Simulation summary

Task: estimate the PBEsol result for chalcopyrite AgInSe2 (I-42d).
Answer: bulk modulus 54 GPa
Experimentally, it has a bulk modulus of 42 GPa (chalcopyrite).